DFT results

According to r²SCAN+rVV10, orthorhombic Ti2Co3NiAl10 (space group Amm2) has a computed band gap of 0.00 eV.
According to r²SCAN-L, Ti4NbMo3Fe4 (space group P2/m) (at 16 GPa) has a computed band gap of 0.00 eV.
According to hybrid DFT (HSE06), tetragonal ordered Mg0.5Cd0.5S (space group P4/mmm) has a computed band gap of 1.23 eV.
At the AK13 level, CuAsN2 (space group Fdd2) (I-4 order) shows a computed band gap of 0.00 eV.